Simulation summary

Task: estimate the r2SCAN+rVV10 result for Sn6Te3SeS2 [C2/m].
Answer: elastic constant C44 46.7 GPa, elastic constant C55 46.0 GPa, elastic constant C66 29.9 GPa, elastic constant C15 -16.0 GPa, elastic constant C25 23.2 GPa and elastic constant C35 3.4 GPa

Task: estimate the r2SCAN meta-GGA result for SrNiSnGe2 [I4mm].
Answer: V/N 21 Å³/atom